Simulation summary

According to HSE06 on r²SCAN geometries, a Ga atom (neighbours O at 1.80, 1.84, 1.85 and 1.88 Å; nearest metal Ga at 3.09 Å; 4.49 Å from the defect) at an O vacancy holding one H (charge 0; as H on metal; the missing O was bonded to 3 Ga; nearest metals Ga at 1.7 Å, Ga at 1.9 Å, Ga at 2.1 Å, Ga at 3.4 Å and Ga at 3.5 Å) in a-Ga-Zn-O (cation ratio Ga:Zn = 5:1) (remark: a learned potential made the glass; it may ionize in a larger cell; this form is never the stable one in HSE06) has an integrated s spin density within the atom's PAW sphere of 0.010 electrons, a spin-up minus spin-down p occupancy of the atom's PAW sphere of 0.007 electrons and a local d spin magnetization in the PAW sphere of 0.001 electrons. According to DFT (r2SCAN), wurtzite Al0.75Sc0.25N with substitutional Zn (8.33% of cations) and substitutional O (8.33% of anions) (0 GPa, Al32Sc12Zn4N44O4 quasirandom supercell, single configuration) (remark: the same calculation in r2SCAN+rVV10 missed its lab check) has an εxx^∞ (x ⊥ c) of 4.77 and an ε∞ parallel to c of 4.96. At the ωB97X-D3(BJ) level, the transition state of the gas-phase protolysis Ni(CH2CHCH2)Cp + CH3OH → Ni(CH2CHCH2)(CH3O) + CpH (on the S = 0 spin surface) shows a bond-forming H···C distance of 1.26 Å and a Mayer's bond order for the nascent hydrogen-carbon bond of 0.61. According to r²SCAN with HSE06 band edges, the Mo_i defect in Ta3N5 (Cmcm, no. 63) (remark: a lower state may be missing; less sure for a partly filled d or f shell) has a (0/+2) thermodynamic transition level above the valence band edge of 1.88 eV and a (0/+2) thermodynamic transition level below the conduction band edge of 0.39 eV. According to r²SCAN+rVV10, a Cl atom (bonded to 3 Cu of the surface) of reacted SiMe2Cl2 (split into C2H6ClSi (on Cu) and Cl (on Cu)) on bare (111)-oriented copper surface (surface coverage 1.14 nm⁻²) (remark: other products may be lower) has a shortest adsorbate–surface Cl–Cu distance of 2.38 Å, a longest Cl–Cu(surf) bond length of 2.39 Å and a vertical position with respect to the top non-H surface atom prior to adsorption of 1.9 Å. According to rev-vdW-DF2//PBE0-D3(BJ), the gas-phase reaction SiH3OCH(CH2N(CH3)2)(CH3) → SiHOCH(CH2N(CH3)2)(CH3) + H2 (remark: the same calculation in ωB97M-V missed its lab check on main-group barriers) has an enthalpy of activation at 298 K for a single step of 223.1 kJ mol⁻¹. According to ωB97M-V//ωB97X-D3(BJ), H⁺ elimination from Zr(O)H⁺ in vacuum to yield ZrO (remark: not checked against measurements; a ground state's spin is unsure; spin-contaminated) has a dissociation energy at 0 K of 9.29 eV. According to LDA on r²SCAN+rVV10 geometries, the Ta_Ti defect at a head-to-tail 90° (101) domain wall in tetragonal PbTiO3 (q = +1, defect site (0.5, 0.5, 0.5) in the nonpolar parent cell, 89 Å² of wall per defect) (remark: not checked against measurements; the periodic cell distorts the wall's potential step; uncorrected for its images' field, which can attract the wall) has a defect–domain-wall binding energy (positive = attractive) of 0.075 eV and an absolute domain-to-domain energy difference of the defect of 0.003 eV. According to RPBE//rev-vdW-DF2, the reaction Mo(OH)* + H* → Mo* + H2O* on Si-terminated Mo5Si3(110) (remark: probably too high; only an estimate, as no saddle converged; the top lies below the separated reactants or products) has a reaction barrier referenced to the separately adsorbed reactants of 1.71 eV. According to detailed balance with unit sticking on rev-vdW-DF2, SiI4/NiSi(111) with mixed Ni/Si termination (remark: this method missed its lab check on binding energies; some starts fell apart, so it may be short-lived) has a log10 of the desorption rate constant in s⁻¹ at 200 °C of 9.1, a log10 of the desorption rate constant in s⁻¹ at 300 °C of 10.4 and a log10 of the desorption rate constant in s⁻¹ at 400 °C of 11.3. At the DFT (PBEsol) level, the band of the O-H stretch of weakly hydrogen-bonded OH bonded to Si (2 modes per cell) at the reacting site before the step O-H* + O-HfCl3* → (O)2HfCl2* + HCl (earlier: HfCl4 binds at O-H and loses Cl as HCl) on OH-terminated amorphous SiO2 (4.1 OH nm⁻²) (1.5 nm² supercell) (remark: such values missed their lab check in r2SCAN+rVV10; one small patch, and a learned potential made the glass) shows an intensity-weighted average harmonic wavenumber of 3536 cm^-1. According to hybrid DFT (HSE06), the As_N defect in wurtzite GaN has a highest stable charge q of 1 e and a minimum stable charge q_min of 0.00 e. According to r²SCAN+rVV10, CH on Se's site in free-standing monolayer 2H-MoSe2 (remark: a carrier spreads over the cell; not checked against measurements) has a formation energy when neutral (from graphite, H2 gas and solid Se) of 2.41 eV. At the RPBE//r²SCAN+rVV10 level, the reaction Hf(acac)3* + F* → HfF(acac)3(g) at the added Hf atom (originally bonded to 6 F) on HfF4(100) plus one HfF4 unit (surface unit cell of 1.52 nm²) (remark: not checked against measurements; a state may be metastable; crowded by its periodic images) shows a desorption energy (E_des) of the etch product of -0.24 eV. According to RPBE//rev-vdW-DF2, the NH3 + O → NH2 + OH reaction with all species adsorbed on N/Ti-terminated TiN(100) (remark: not checked against measurements) has a reaction energy with each species adsorbed separately of 0.26 eV. At the ωB97M-V/SMD//B3LYP-D4 level, the aqueous cleavage of the Si-C bond of Si(OH)3-CH2NH2 (a cluster model of a low-k film, as made or after a plasma) by HF2⁻ (3 extra explicit H2O, [etchant] = 1 M, associative pathway) (remark: this method missed its lab check; the change with temperature is unreliable; B3LYP-D4 and ωB97M-V disagree, so the saddle may be misplaced) shows a Gibbs energy of activation at 80 °C taken as the largest increase from the reactants or any preceding minimum of 104.7 kJ mol⁻¹ and a log10 of the per-bond transition state theory rate in s⁻¹ at 80 °C in 1 M etchant of -2.6. At the rev-vdW-DF2 level, Mo(OH) on the (321) surface of molybdenum (remark: some starts fell apart, so it may be short-lived) shows a shortest bond from adsorbate Mo to surface Mo of 2.37 Å, a shortest O–Mo bond length between adsorbate and surface of 2.18 Å, a Mo–O bond length in the adsorbate of 2.26 Å and an O–H bond length in the adsorbate of 0.97 Å. According to DFT (r2SCAN), an O atom (bonded to 1 In and 2 Ga; 3.44 Å from the defect) at an O vacancy holding one H (charge +1; as H on metal; the missing O was bonded to 1 In and 2 Ga; nearest metals Ga at 1.8 Å, In at 2.2 Å, Ga at 2.3 Å, Ga at 3.4 Å and Ga at 3.7 Å) in a-In-Ga-O (cation ratio In:Ga = 1:5) (remark: not checked against measurements; a learned potential made the glass; without the cell's charged background, about 0.2 eV higher per unit of positive charge; with the core hole its sign may differ) has an O 1s binding energy shift in the initial-state approximation, relative to the O mean in the pristine film of 0.10 eV and a change in the atom's initial-state O 1s binding energy on introducing the defect of 0.07 eV. According to rev-vdW-DF2//r²SCAN+rVV10, the reaction Mg(CH3CN)* + CH3CN(g) → Mg(CH3CN)2* at a top Mg atom (originally bonded to 5 Cl) on (10-14) surface of MgCl2 (surface unit cell of 1.56 nm²) (remark: not checked against measurements; a state may be metastable) has a ΔE_uptake of the ligand of -0.51 eV. At the RPBE-D3//r²SCAN+rVV10 level, acetic acid adsorbed on Si(100)-(2×1), with one F on each dimer atom (coverage 0.85 per nm², reacted: 1 of its O on 1 Si, 1 of its C on 1 Si, inserted into a surface bond, and in the surface 1 Si-Si bond opened) (remark: not checked against measurements; other products may be lower) shows a reactive chemisorption energy, gas-phase reference (negative = exothermic) of -0.84 eV. According to B3LYP-D4/C-PCM with no outer waters, the aqueous species Fe(C3H4N2)(OH)(H2O)4⁺ (octahedral, quintet, ligand bound by 1 ring N, protonated at ring N; ligand, in any protonation state: pyrazole) has a maximum harmonic vibrational wavenumber of 3836 cm^-1. According to r²SCAN+rVV10//rev-vdW-DF2, the reaction ScCp2Cl* → Sc(cyclo[CCHCHCHCH])CpCl* + H* on Al/Sc-terminated Al3Sc(111) (remark: this method puts whole depositions too far uphill) has a reaction energy with each species adsorbed separately of -0.94 eV. At the collision-limit rate theory on r²SCAN-D4//ωB97X-D3(BJ) level, the gas-phase reaction RhCl(CO)2 + CH3OH → Rh(CH3O)(CO)2 + HCl (remark: the same calculation in ωB97M-V missed its lab check on rates; no saddle was found, and the real rate may be far lower) shows an upper bound on log10 k_HPL at 100 °C (k in cm³/molecule/s) of -19.0, an upper bound on log10 k_HPL at 200 °C (k in cm³/molecule/s) of -17.0, an upper bound on log10 k_HPL at 300 °C (k in cm³/molecule/s) of -15.8 and an upper bound on log10 k_HPL at 400 °C (k in cm³/molecule/s) of -14.9. According to DFT (r2SCAN), the Σ9 (221)[1-10] symmetric tilt grain boundary in CsCl-type RuAl (remark: not checked against measurements) has a grain boundary energy of 1.582 J/m² and an excess volume per unit interface area of 0.28 Å. According to HSE06 ΔSCF on r²SCAN+rVV10 geometries, a surface Hf atom (bonded to 3 O and 4 F, and to I of the adsorbate; 1.9 Å below the adsorbate-free surface's top heavy atom) beside reacted HfI4 (split into HfI3 (on F) and I (on Hf)) on surface-fluorinated (-111)-oriented monoclinic HfO2 (fluorine areal density 18.3 nm⁻²) (surface coverage 0.76 nm⁻²) (remark: its lab check passed, but had no case like this; the surface is metastable, as it has a lower form; its calibration, in a metal, may not carry over; other products may be lower; less sure, as electrons probably drifted into a level that the hole pulls down; less sure for a transition metal in a compound) has an EB(Hf 4f7/2) (adsorbate-free surface E_vac = 0, calibrated to one experimental line) of 24.39 eV. At the hybrid DFT (HSE06) level, the V_Ge-V_Ge associate in diamond-cubic Ge (at the measured lattice, charge -3, spin 1/2, about C1 symmetry, nucleus: Ge with 3 Ge at 2.50 to 2.52 Å, 5.36 Å from the atom with the most spin) (remark: probably depends on the cell's size; sensitive to the k-mesh) shows a N↑ − N↓ in the atom's Voronoi cell of 0.025 electrons, a PAW-sphere s spin population of the atom of 0.013 electrons, a site-projected net spin of p character (PAW sphere) of 0.010 electrons and a d-projected spin magnetization within the atom's PAW sphere of -0.001 electrons. According to r²SCAN+rVV10 on rescaled rev-vdW-DF2 geometries, Si in place of one Rh atom 0.8 Å below the Si-terminated MnP-type RhSi(011) surface (axis convention b < a < c) (remark: the same calculation in rev-vdW-DF2 missed its lab check on pure metals; metastable, as a structure with a displaced host atom lies lower; reference state: a whole plane shifted sideways, so it may depend on the slab's size) has an E_segr from a like site at 3.3 Å depth to this site (negative if exothermic) of -0.59 eV. At the transition-state theory on optB88-vdW//r²SCAN+rVV10 level, the reaction AlEt3 → C6H14Al* + H* (by C-H scission; AlEt3 = triethylaluminium) on W (110), bare (surface cell area 1.13 nm², p = 10 Pa) (remark: r2SCAN+rVV10 missed its lab check on sticking probabilities; a lower path may exist; a lower, reacted state exists; with estimated vibrations) shows a lg(r_net / s⁻¹) per site, competing pathways excluded, T = 150 °C of 4.4, a lg(r_net / s⁻¹) per site, competing pathways excluded, T = 250 °C of 4.3, a lg(r_net / s⁻¹) per site, competing pathways excluded, T = 350 °C of 4.3 and a lg(r_net / s⁻¹) per site, competing pathways excluded, T = 450 °C of 4.3. At the DFT (PBEsol) level, Al_W in W(110)/a-HfO2/W(110) (O excess of 6.2 nm⁻²) (interface 1, first electrode layer from the oxide, 2 oxygen and 6 tungsten neighbours, N = 8.8×10¹³ cm⁻²) (remark: one site in one model) shows a Bader effective charge of the Al atom (negative = electrons gained) of 1.66 e. At the r²SCAN+rVV10 level, Ag_2 on clean GaAs(110) (putative global minimum, unreacted with the surface) (remark: this method missed its lab check) shows an Eb/n relative to isolated adatoms (positive = attractive) of 0.47 eV, a single-atom removal energy, referenced to an isolated adatom on the surface of 0.93 eV, an E_form per atom (vs. bulk metal) of 0.83 eV and an E_bind per atom, free-atom reference (positive = stable) of 2.34 eV. According to rev-vdW-DF2, surface decomposition of WOCl* to WCl* + O* on the Si termination of tetragonal-phase WSi2(112) (remark: a much lower path may exist) has a W–O distance in the transition state, breaking bond of 2.31 Å, a TS imaginary mode frequency with a frozen slab (absolute value) of 139 cm^-1, a q_Bader(ads) at the TS of -1.25 e and a ΔE_ZPE‡ for the forward reaction of -0.03 eV. According to rev-vdW-DF2, cyclo[CH(Si)CHCHCHCH] adsorbed on MoSi2(112), tetragonal polymorph, Si-terminated has a q_Bader(ads) of -0.99 e, a work function change upon adsorption at one adsorbate per 1.24 nm² of -0.53 eV and a highest adsorbate normal-mode frequency (harmonic approximation) of 3100 cm^-1.